PBEsol gives the trigonal YLuO₃ (112̄0) surface in P3m1, #156 (3.6 Å slab) an electron affinity of 1.89 eV.
vdW-DF2 predicts that trigonal Al₂Ni₂CoTi in P3m1, #156 has a calculated band gap of 0.00 eV.
r²SCAN+D3(BJ) gives a 2D sheet of monoclinic ZnCdCl₂Br₂ in Cm, #8 (1L) a calculated band gap of 4.22 eV.
r²SCAN+rVV10 gives a Mn dopant on a Si site in tetragonal ordered Ge₀.₈Si₀.₂ in I4̄m2, #119 (1/6 substitution) (remark: doubtful: it includes the strain energy of another functional's geometry) a substitution energy of 1.43 eV.
PBEsol predicts that the (110) surface of B2 HfRu in Pm-3m (13.6 Å film) has a mean distance to the nearest neighbour of 2.719 Å, a distance between the film's outermost nuclei of 11.36 Å and a shortest distance between two atoms of 2.619 Å.
PBEsol predicts that a Pb dopant on a Mg site (4-fold site) in rhombohedral Sn₂ZnAuMg₂ in R3m, #160 (1/8 substitution) (remark: doubtful) has a substitution energy of 1.04 eV.
PBE gives B3 BeS a static dielectric constant of 7.3.
PET-OMat-S (machine-learned potential) predicts that the tetragonal Ni₄Mn (110) surface in I4/mmm, #139 (3.4 Å slab) has a surface energy of 2.15 J/m².
optB88-vdW predicts that a neutral Si vacancy (next to 2 Ge and 2 Si) in Ge3Si5 in Amm2 (32-atom cell, Ge-rich) (remark: doubtful: it includes the strain energy of another functional's geometry) has a formation energy of 2.85 eV.
PBE+D3 gives rhombohedral In₂LuGaO₆ in R3, #146 a formation energy of -2.11 eV per atom.
PW91 gives a (100) thin film of PdPt (approximately 9 Å thick, {111} in cubic notation) a density of states within about 0.2 eV of the Fermi level of 2.144 states/eV per atom.
PET-OMat-S (machine-learned potential) gives a Cd dopant on an In site in rhombohedral Cu₃InO₂ in R3̄m, #166 (1/4 substitution) a substitution energy of 0.38 eV.
PBE gives orthorhombic NiPdGeSi in Pmn2₁, #31 a volume of 14.5 Å³ per atom.
optB88-vdW predicts that a neutral vacant C site (site 2 of 4) in monoclinic V₃Al₃C₄O₄ in Pm, #6 (28-atom host supercell) (remark: doubtful: the average over energy may be far from the value at the Fermi level itself, and can even change the other way) has a density of states within about 0.4 eV of the Fermi level of 0.356 states/eV per atom.
PBE gives monoclinic Al₄GaBAs₆ in Cm, #8 a formation energy of -0.28 eV per atom.
HSE06 predicts that a neutral Se vacancy (6-fold site) in a sheet of Sc4Se3Te3 (20-atom cell) has a calculated gap between filled and empty levels of 0.739 eV.